We ran r²SCAN on molybdenum disilicide (I4/mmm) (C11b, tension ∥ [100], all other σij = 0) and found that its energy relative to the unstrained structure at 1% tensile strain is 1.6 meV per atom, its energy relative to the unstrained structure at 2.5% tensile strain is 9.6 meV per atom, its energy relative to the unstrained structure at 5% tensile strain is 36.8 meV per atom, its energy relative to the unstrained structure at 7.5% tensile strain is 79.3 meV per atom, its energy relative to the unstrained structure at 10% tensile strain is 134.6 meV per atom and its energy relative to the unstrained structure at 12.5% tensile strain is 200.7 meV per atom.
When heavily doped β-Ga2O3 (C2/m) in which W occupies 2.5% of the Ga positions (N_W = 9.5×10²⁰ cm⁻³) (neutral dopant in a periodic supercell, site coordinated by 6 O, undoped r2SCAN lattice parameters, without SOC) is calculated with TASK on r²SCAN geometries (remark: not checked against measurements), the impurity scattering potential for electrons (rms matrix element times cell volume) at q = 0.67 Å⁻¹ and 1.19 eV from the conduction band edge is 32 eV Å³.
We ran ωB97M-V//ωB97X-D3(BJ) on gaseous AlMe(iPr) (name: isopropyl(methyl)aluminium) and found that its ΔE for cation relaxation from the neutral equilibrium structure is -0.82 eV and its energy change of the anion on relaxation from the neutral geometry is -0.27 eV.
We ran rev-vdW-DF2//r²SCAN+rVV10 on the removal of one surface atom as H2O(g) on rearranged form of bare monoclinic HfO2(001), after adsorbing 5.7 HF per nm² (1.05 nm² cell) (remark: not checked against measurements; a rebuilt layer, which a real surface needn't reach; an upper bound) and found that its lowest removal energy found among the sites, with any ligands supplied by the surface is 1.48 eV.
We ran r²SCAN+rVV10 on a surface N atom (bonded to 3 Si; 2.9 Å below the surface's top heavy atom; one of 12 alike) of β-Si3N4(0001) surface with 6.0 NH2 and 6.0 NH groups per nm² and found that its d(N–Si) is 1.73 Å.
We ran optB88-vdW//r²SCAN+rVV10 on the reaction SiH2(NEt2)2 → C8H21N2Si* + H* (by C-H scission; SiH2(NEt2)2 = bis(diethylamino)silane) at a full inhibitor layer of butanethiol (bound by BuSH → C4H9S* + ½ H2; 5.9 per nm²), less one molecule per cell, on bare Mo(110) (1.54 nm² cell) (remark: not checked against measurements) and found that its reaction energy to the adsorbed products, relative to the separated reactants is 0.03 eV.
We ran ωB97M-V//ωB97X-D3(BJ) on gaseous CF3CF2CHCH (remark: not checked against measurements) and found that its EA_adiab is 1.83 eV.
When the aqueous cleavage of the Si-O bond of Si(OH)2-O in the ring Si(OH)2O(SiH2O)4 (a cluster model of SiO2) by F⁻ (3 additional explicit water molecules, 1 M etchant, associative mechanism) is calculated with ωB97M-V/SMD//B3LYP-D4 (remark: this method missed its lab check), the complexation free energy at 25 °C (reactant complex minus separated reactants) is 10.3 kJ mol⁻¹, the activation free energy from the separated reactants to the first transition state (Si–F bond formation) at 25 °C is 17.9 kJ mol⁻¹, the free energy ΔG of the reaction intermediate referenced to infinitely separated reactants (adduct, 25 °C) is 11.8 kJ mol⁻¹, the relative free energy of TS2 at 25 °C (Si-O cleavage, separated reactants taken as zero) is 54.1 kJ mol⁻¹ and the Gibbs energy ΔG of the post-reactive complex relative to the reactants at infinite separation (25 °C) is 26.3 kJ mol⁻¹.
When the neutral complex [Ag(NO3)(H2O)3] in water (tetrahedral, singlet, ligand bound by 1 O; ligand, in any protonation state: nitrate) is calculated with ωB97M-V/SMD//B3LYP-D4 with 12 explicit outer waters, the total intrinsic atomic orbital (IAO) charge on the outer waters is 0.09 e.
When thermal ALD of Mo3Si on Si-terminated Mo3Si(110) from MoH2Cp2, then SiH4, then H2 (doses: 10 Pa for 2 s then 100 Pa for 10 s then 100 Pa for 10 s, with 5 s purges) is calculated with a mean-field microkinetic model on rev-vdW-DF2 (worse than guessing on published processes) (remark: this model missed its lab check; growth from the precursor alone may be false; the model has no sink for the precursor's carbon, so any that stays limits growth; no growth of Mo3Si, with solid SiC favoured; that may be false, as this functional puts deposition too far uphill), the net areal density of Mo atoms added per cycle at 400 °C is 0.00 atoms/nm² and the net areal density of Si atoms added per cycle at 400 °C is 0.0072 atoms/nm².
When the reaction Si-O + CH3OH → Si-OCH3 + H-O of one molecule with one Si-O bond in glassy SiO2 (averaged over 3 representative bonds) is calculated with PBE0-D3(BJ) on r²SCAN+rVV10 geometries (remark: the same calculation in r2SCAN+rVV10 missed its lab check on reaction energies; a learned potential made the glass), the energy change on reaction, starting from the free gas and the gas-free glass (negative when favoured) is 0.68 eV.
When the surface reaction TaCl5* + AlI2* ⟶ TaCl4* + AlClI2* on the Al-terminated Al3Ta(110) slab is calculated with rev-vdW-DF2 (remark: this method puts whole depositions too far uphill; the program warned about an electronic state), the reaction energy with each species adsorbed separately is -1.37 eV.
When the gas-phase reaction HfF4(OMe2) → HfF4 + Me2O is calculated with CCSD(T)//PBE0-D3(BJ) (remark: not checked against measurements), the bond dissociation enthalpy at 298 K is 91.1 kJ mol⁻¹.
When Li4Sr3Sb4 (Immm) (r2SCAN structure, axes a < b < c) is calculated with HSE06 (remark: without dispersion, so weakly bound layers or chains may lie too far apart; its Fermi surface is small, so slight doping could change this greatly), the (ρ₀λ)_a, constant mean free path is 449 ×10⁻¹⁶ Ω m², the product of bulk resistivity and electron mean free path for current along b, with constant mean free path is 187 ×10⁻¹⁶ Ω m², the (ρ₀λ)_c, constant mean free path is 1680 ×10⁻¹⁶ Ω m² and the constant-mean-free-path ρλ (harmonic mean over the three principal axes) is 368 ×10⁻¹⁶ Ω m².
When Co(CO) on the Co/Si-terminated CoSi(100) surface at an initial Si adatom coverage of 13.7 nm⁻² (supercell area of 1.17 nm²) is calculated with r²SCAN+rVV10//rev-vdW-DF2 (remark: the same calculation in rev-vdW-DF2 missed its lab check on clean surfaces; the energy of spin polarization is rev-vdW-DF2's; the slab's lower magnetic state isn't used), the change in adsorbate binding energy from the clean surface (positive = weakened, negative = strengthened) is -1.21 eV.
We ran r²SCAN on substitutional S on the Si site at the Si-terminated CoSi2(111)/Ru(0001) coincidence interface (replacing one Si atom 2.5 Å from the interface, one solute per 0.86 nm², 7:13 commensurate surface cells, twist angle 5.2°, in-plane strains of 2% and 2% in Ru) (remark: not checked against measurements; an idealized interface, with no sites tried inside the Ru) and found that its solute binding energy relative to a substitutional site in bulk CoSi2, negative if bound is 0.27 eV.
When a Ge dangling bond (backed by three Ge) near the interface of GeO2 on Ge(001) (1.5 Å into the Ge from interface 2, total charge 0, reaction: Ge• + HF → Ge-F + H) is calculated with RPBE (remark: one path at one site in one model; the released atom ends up bonded, not free; not checked against measurements), the relative energy of the final state (zero: separated neutral dangling bond and HF gas molecule) is 1.30 eV and the reaction energy from isolated reactants to isolated products is 2.22 eV.
We ran ωB97X-D3(BJ) on gaseous ScCp3 (name: tris(cyclopentadienyl)scandium) and found that its ZPE is 6.956 eV.
When a Ga atom (neighbours O at 1.78, 1.79 and 1.89 Å; nearest metal Zn at 2.73 Å; 1.83 Å from the defect) at an O vacancy holding one H (charge 0; as H on metal; the missing O was bonded to 1 In and 2 Ga; nearest metals In at 1.5 Å, Ga at 1.8 Å, Zn at 2.3 Å, Ga at 2.8 Å and Zn at 3.7 Å) in a-In–Ga–Zn–O with cation ratio In:Ga:Zn = 1:2:1 is calculated with HSE06 on r²SCAN geometries (remark: not checked against measurements; a learned potential made the glass; this method's Ga and In couplings were 30 to 70% too small in two measured radicals; the isotropic part lacks core polarization; this form is never the stable one in HSE06), the isotropic component of the ⁶⁹Ga hyperfine coupling tensor is 451 MHz, the ⁶⁹Ga principal HFCC (smallest in magnitude) is 400 MHz, the principal ⁶⁹Ga HFCC (middle in magnitude) is 406 MHz and the principal ⁶⁹Ga hyperfine coupling constant of largest magnitude is 546 MHz.
When a vacancy of Al next to a vacancy of O in θ-Al2O3 (C2/m) (in its lowest form at each charge) is calculated with r²SCAN (remark: the supercell may bias an open shell's anisotropy; not checked against measurements), the algebraically smallest eigenvalue of Pij, the elastic dipole tensor, in the 0 charge state (positive if the crystal expands) is -9.7 eV, the intermediate eigenvalue of the elastic dipole tensor in charge state 0 (positive for lattice expansion) is -6.7 eV and the P1 in the 0 charge state (elastic dipole principal values ordered P1 ≥ P2 ≥ P3, positive for dilatation of the crystal) is 3.7 eV.
When N on O's site in amorphous InGaZnO4 (at an O site originally bonded to Zn at 1.91 Å, In at 2.09 Å, In at 2.18 Å, In at 2.27 Å) is calculated with HISS (remark: a learned potential made the glass; not checked against measurements, and a related check on crystals missed; one site in one model), the (-1/+1) defect level below the bottom of the conduction band is 1.95 eV and the (-1/+1) defect level above the top of the valence band is 1.60 eV.
We ran LAK + Boltzmann transport with a constant relaxation time on YNi2Al3 (P6/mmm) (r2SCAN structure) (remark: the same calculation in r2SCAN missed its lab check on Hall coefficients for a constant mean free path; the mean Hall coefficient's sign depends on the scattering that is assumed) and found that its ordinary low-field Hall coefficient RH for B ∥ a at 295 K (negative for electrons) is 3.34 ×10⁻¹⁰ m³/C, its ordinary weak-field Hall coefficient at 295 K with the field along the c axis (negative for electron-like carriers) is -2.49 ×10⁻¹⁰ m³/C and its direction-averaged ordinary low-field Hall coefficient RH at 295 K (negative for electrons) is 1.39 ×10⁻¹⁰ m³/C.
When gaseous IrBr4 (name: iridium tetrabromide) is calculated with ωB97M-V//ωB97X-D3(BJ) (remark: a ground state's spin is unsure), the ground state multiplicity M is 2.
We ran TASK on an N vacancy near the SiO2/Si3N4 interface (at a depth of 3.6 Å in amorphous Si3N4 from interface 2, 3-fold coordinated by Si) (remark: one site in one model; not converged with the cell's size; the same calculation in HSE06 missed its lab check) and found that its trap energy ET − EV for the +1/0 transition, with respect to the a-Si3N4 valence band is 1.15 eV.